Calculated properties

formula, case, method, remark, result
COH* → CO* + H* on the Al-terminated RuAl(100) surface, -, rev-vdW-DF2, this method missed its lab check, activation barrier relative to the adsorbed reactant 0.86 eV
I loss from SiBrI* to give SiBr* and I* on the Si-terminated (210) facet of TiSi (axis convention b < c < a), -, rev-vdW-DF2, this method missed its lab check, activation barrier relative to the adsorbed reactant 0.13 eV
dissociation of adsorbed Mo(CH3NCH2) into Mo* and CH3NCH2* on Mo(110), -, optB88-vdW//rev-vdW-DF2, the same calculation in rev-vdW-DF2 missed its lab check, activation barrier relative to the adsorbed reactant 0.45 eV
elementary step CH2OH* → CHOH* + H* at the Al/Rh-terminated (110) surface of RhAl, -, optB88-vdW//rev-vdW-DF2, the same calculation in rev-vdW-DF2 missed its lab check, activation barrier relative to the adsorbed reactant 0.77 eV
HCHO* → HCO* + H* on the Si-terminated C54-TiSi2(111) surface, -, r2SCAN+rVV10//rev-vdW-DF2, the same calculation in rev-vdW-DF2 missed its lab check, "activation barrier relative to the adsorbed reactant 1.09 eV; apparent activation barrier, referenced to the gas-phase reactant -0.64 eV"
CH2CCHCHCHCHCC* → CH2CCHCH* + CHCHCC* on Si-terminated PtSi(011) (b < a < c), -, r2SCAN+rVV10//rev-vdW-DF2, the same calculation in rev-vdW-DF2 missed its lab check; a much lower path may exist, activation barrier relative to the adsorbed reactant 2.06 eV
CH3NCCH2(ads) → CH3NCCH(ads) + H(ads) on the Ru(10-11) surface, -, optB88-vdW//rev-vdW-DF2, the same calculation in rev-vdW-DF2 missed its lab check, "activation barrier relative to the adsorbed reactant 0.56 eV; apparent activation barrier, referenced to the gas-phase reactant -2.84 eV"
reaction cyclo[CH(SiH)CHCHCHCH]* → (Cp)* + SiH* on Si-terminated CoSi2(111), -, r2SCAN+rVV10//rev-vdW-DF2, "the same calculation in rev-vdW-DF2 missed its lab check; the barrier may be too low, as DFT didn't follow the whole path", activation barrier relative to the adsorbed reactant 0.83 eV
Al(CH3)3(ads) → Al(CH3)2(ads) + CH3(ads) on Rh(111), -, r2SCAN+rVV10//rev-vdW-DF2, the same calculation in rev-vdW-DF2 missed its lab check; the slab's lower magnetic state isn't used, "activation barrier relative to the adsorbed reactant 0.01 eV; apparent activation barrier, referenced to the gas-phase reactant -2.64 eV"
CH3CH(CH3)NC(CH3)NC(CH3)CH3* → CH3CH(CH3)NC(CH3)NC(CH2)CH3* + H* step on the Ni-terminated δ-Ni2Si(100) slab (axes b < a < c), -, r2SCAN+rVV10//rev-vdW-DF2, the same calculation in rev-vdW-DF2 missed its lab check, "activation barrier relative to the adsorbed reactant 0.59 eV; apparent activation barrier, referenced to the gas-phase reactant -2.21 eV"
C2H6(ads) → 2 CH3(ads) on TiN(100) with N/Ti termination, -, RPBE//rev-vdW-DF2, "the reactant is unbound in this method, so this means little", activation barrier relative to the adsorbed reactant 3.19 eV
elementary step CH3CH(CH3)NCH* → CH3CH(CH2)NCH* + H* at the Al/Co-terminated (110) surface of CoAl, -, RPBE//rev-vdW-DF2, -, activation barrier relative to the adsorbed reactant 1.13 eV
RuF₄* dissociation to RuF₃* + F* over the Ru/Si-terminated CsCl-type RuSi(110) slab, -, r2SCAN+rVV10//rev-vdW-DF2, "the same calculation in rev-vdW-DF2 missed its lab check; the barrier may be too low, as DFT didn't follow the whole path; the barrier may be far too high, as the path may not begin at the reactant's lowest pose", activation barrier relative to the adsorbed reactant 0.40 eV
the reaction IrF* → Ir* + F* on Ir(111) precovered with 3.9 C per nm², 1.03 nm² cell, RPBE//rev-vdW-DF2, "the saddle has no imaginary mode on a rigid slab; the layer rearranges into a higher form than its reference, and a lower one may exist; the search may have missed a lower arrangement of the layer", "activation barrier relative to the adsorbed reactant 1.88 eV; reverse reaction barrier with respect to separately adsorbed products 0.36 eV; ΔΔE_TS (covered − clean, each vs. gas phase) 0.28 eV"
reaction Al(C2H5)2F* → Al(C2H5)F* + C2H5* on Al-terminated γ-TiAl(110), -, rev-vdW-DF2, this method missed its lab check, "activation barrier relative to the adsorbed reactant 0.05 eV; apparent activation barrier, referenced to the gas-phase reactant -1.54 eV"
surface reaction Ta(NH)Cl* → TaCl* + NH* on the N termination of ε-phase TaN(10-11), -, RPBE//rev-vdW-DF2, the saddle has no imaginary mode on a rigid slab, activation barrier relative to the adsorbed reactant 0.92 eV